Simulation summary

Calculations on substitutional B on the Si site at the Si core of a Lomer dislocation in cubic SiC [F4̄3m] (Burgers vector 1/2⟨110⟩, line along ⟨110⟩, glide plane (001), core structure: 5/7 ring, one defect per 12.3 Å of line) with DFT (r2SCAN) (remark: the crystal between the cell's cores is strongly sheared) yield a nearest-neighbour distance of B in the bulk, charge state -1 of 1.77 angstrom and a Löwdin charge of B in the bulk, charge state -1 of 0.10 e. With DFT (r2SCAN), we obtain for Ga-site B at an a-type TED in hexagonal GaN [P6₃mc] (Burgers vector 1/3⟨11-20⟩, line along [0001], glide plane (1-100), core structure: 5/7 ring, one defect per 10.4 Å of line) a shortest interatomic distance to B at the core in charge state 0 of 1.40 angstrom, a Löwdin charge on B at the dislocation core in charge state 0 of 0.30 e, a lowest-energy site to core center distance (q = 0) of 1.6 angstrom and an excess Voronoi volume, in the undecorated dislocation core, of the lowest-energy site for defect charge 0 of 12.8 %. Calculations on B on Al's site at the As core of the perfect 60° dislocation in cubic AlAs [F4̄3m] (Burgers vector 1/2⟨110⟩, line along ⟨110⟩, glide plane (111), core structure: glide set, with a 5/7 ring and a single period, one defect per 16.1 Å of line) with DFT (r2SCAN) yield a nearest-neighbour distance of B in the bulk, charge state 0 of 2.17 angstrom, a Löwdin charge of B in the bulk, charge state 0 of -0.33 e and a relaxation volume in the bulk, charge state 0 of -20.9 Å³.